formula; space group; case; functional; remark; result
Bi₃Sb₃Se₂Te₇; No. 156; S replacing Te (site 7 of 7), 1 out of 21; PET-MAD-S 1.6+D3(BJ) (machine-learned potential); -; ΔE_sub -0.2 eV
(101̄0) RuCoCu surface; No. 164; thickness t = 4.5 Å; r2SCAN; -; magnetic moment 0.5 Bohr magnetons per atom
MgLaAgIn; F-43m; (110) surface, 7.7 Å film; PBEsol; -; density of states within about 0.2 eV of the Fermi energy 0.589 states/eV per atom
(101̄1) Ni₂CuSn₄ surface; No. 166; thickness t = 10.7 Å; LDA; -; work function φ 4.6 eV
RbCrS2O8; P-3; V substituting for S, 1 in 6; PBEsol; -; "total magnetic moment per cell 8 Bohr magnetons; maximum spin magnetic moment on a single atom 2.127 Bohr magnetons"
AgAu₃Sn; No. 15; -; PBEsol; -; frequency of the lowest Γ-point optical mode (negative values denote imaginary frequencies) 42.66 cm^-1
Cs2NaTlF6; Fm-3m; O substituting for F, 16.7% O; r2SCAN50; -; "total magnetic moment per cell 1 Bohr magnetons; maximum spin magnetic moment on a single atom 0.917 Bohr magnetons"
Zr₂AuC; No. 11; neutral C vacancy defect, 32-atom supercell, elemental reference states; HSE06; doubtful: it includes the strain energy of another functional's geometry; energy of formation 2.5 eV